Calculated properties

| formula | space group | system | theory | remark | result |
|---|---|---|---|---|---|
| B3PAsSb | P3m1, no. 156 | - | DFT-PBEsol | - | long-wavelength refractive index (mean over directions) 3.214 |
| Ca4NSbTe | Cmcm | - | PET-OMat-S (machine-learned potential) | - | lowest optical phonon at the zone centre (negative if imaginary) 75.70 cm⁻¹; mean lattice thermal conductivity at 300 K 3.223 W/(m K); mean lattice thermal conductivity at 300 K with a single isotope of each element 3.254 W/(m K) |
| Cd2SeTe | I-42d, no. 122 | - | DFT-HSE06 | - | calculated band gap 1.4 eV |
| Rb2ZnGeSe4 | I-42m, no. 121 | - | LDA (VWN) | - | calculated band gap 1.6 eV |
| Cs2SI4 | I4/mmm, no. 139 | - | r²SCAN+D4 | without LO-TO splitting | highest zone-center phonon 182 cm⁻¹ |
| LiCa2NS | P4/mmm, no. 123 | - | WC | - | median energy of the optical transitions 4.908 eV |
| Ta3Mo | P4/mmm, no. 123 | - | DFT-HSE06 | - | calculated band gap 0.0 eV |
| Zr2Pd | I4/mmm | on the lattice of Ti2Pd | DFT-r2SCAN | - | density of states within about 0.2 eV of the Fermi level 0.546 states/eV per atom; mean Fermi velocity 4.954 10⁵ m/s |
| Cu2InGaSeS3 | Cm, no. 8 | - | DFT-r2SCAN | - | hole mass (harmonic mean over directions) 0.303 m_e; highest zone-centre vibration of the computed cell 347.4 cm⁻¹; energy of mixing from Cu2InGaS4 and Cu2InGaSe4 in the I-42m structure 3.751 meV/atom |
| Sc6TaVO2 | Fm-3m, no. 225 | - | WC | - | density of states within about 0.2 eV of the Fermi level 1.031 states/eV per atom; spin polarisation near the Fermi level -38.31 %; largest spin moment on one atom 2.285 μB |
| Na2TlInBr4 | P2/m, no. 10 | - | N12 | - | transverse speed of sound in a polycrystal 1.330 km/s; elastic Debye temperature 140.4 K |
| InCu2Sb | Pmmm, no. 47 | - | DFT-PBEsol | - | density of states within about 0.2 eV of the Fermi level 0.384 states/eV per atom; mean Fermi velocity 10.19 10⁵ m/s |
| SnGe4C | P3m1 | - | DFT-HSE06 | doubtful: it includes the strain energy of another functional's geometry | formation energy 0.6 eV per atom |
| Cu2CdSnS2Se2 | C2, no. 5 | - | PET-OMat-S (machine-learned potential) | - | volume 23 Å³ per atom |
| LiPbSb | P4/nmm, no. 129 | - | DFT-PBEsol | - | bulk modulus 42 GPa |
| NbVPd2 | P4/mmm, no. 123 | - | DFT-r2SCAN | without LO-TO splitting | highest zone-center phonon 241 cm⁻¹ |
| SrCaS2O8 | R-3, no. 148 | - | r²SCAN-L | - | volume 13 Å³ per atom |
| SrAg2PbS4 | I-42m, no. 121 | -0.75% [100] uniaxial strain | DFT-PBEsol | - | lowest optical phonon at the zone centre (negative if imaginary) 52.07 cm⁻¹ |
| Nb2MoZn | P4/mmm, no. 123 | - | DFT-HSE06 | - | density of states within about 0.2 eV of the Fermi level 0.329 states/eV per atom |
| Cs2AgRhCl6 | Fm-3m | on the lattice of Cs2KRhCl6 | HISS+SOC | - | calculated band gap 3.1 eV |
| GaIn4N5 | Imm2, no. 44 | - | PET-OMat-S+D3(BJ) (machine-learned potential) | - | formation energy -0.1 eV per atom |
| CdHgSe2 | Cm, no. 8 | ε_biax = +0.75% in the (001) plane | DFT-r2SCAN | - | volume 29 Å³ per atom |
| InGa3PSb3 | R3m, no. 160 | - | DFT-PBEsol | - | density of states within about 0.4 eV of the Fermi level 0.070 states/eV per atom; shear modulus (Hill average) 29.88 GPa; Young's modulus (Hill average) 75.78 GPa; elastic constant C11 97.53 GPa; elastic constant C12 33.35 GPa; elastic constant C13 30.67 GPa |
| PtN2O2 | R-3m | +1.5% biaxial strain in the (0001) plane | r²SCAN+D3(BJ) | without LO-TO splitting | highest zone-center phonon 2500 cm⁻¹ |